DFT results

According to r2SCAN+D4, antimony oxybromide (SbOBr) (space group Pnma, #62) has an energy of formation of -1.1 eV per atom.
At the r2SCAN level, La2IO6Cl (space group P21212) shows an energy of formation of -2.2 eV per atom.
At the r2SCAN level, HfIr (space group P4/mmm, #123) shows an energy of formation of -1.0 eV per atom. Experiment gives HfIr (phase not stated) a formation enthalpy of -196.1 kJ/mol (crystal structure not reported).
At the PBEsol level, Nb<sub>2</sub>In<sub>7</sub>C (space group P-3m1, #164) shows an energy of formation of -0.2 eV per atom.
According to r2SCAN, potassium pentavanadate (K<sub>3</sub>V<sub>5</sub>O<sub>14</sub>) (space group P31m, #157) has an energy of formation of -2.5 eV per atom.
According to r2SCAN, LiNiSb2 (space group P-3m1) has an energy of formation of -0.4 eV per atom.
At the r2SCAN level, NbBO<sub>4</sub> (space group I-4, #82) shows an energy of formation of -2.6 eV per atom.
At the r2SCAN level, sodium bismuth titanate (NaBiTi<sub>2</sub>O<sub>6</sub>) (space group Pc, #7) shows an energy of formation of -2.7 eV per atom.
At the HSE06 level, Sr<sub>3</sub>SnSeS<sub>3</sub> (space group Pmn2<sub>1</sub>, #31) shows an energy of formation of -1.8 eV per atom.
At the HSE06 level, LiSrP (space group P-6m2, #187) shows an energy of formation of -1.0 eV per atom.
According to r2SCAN, Nb<sub>2</sub>Pt<sub>3</sub>Sn<sub>3</sub> (space group Imm2, #44) has an energy of formation of -0.5 eV per atom.
At the optB86b-vdW level, (NO<sub>2</sub>)BF<sub>4</sub> (space group Cm, #8) shows an energy of formation of -1.8 eV per atom.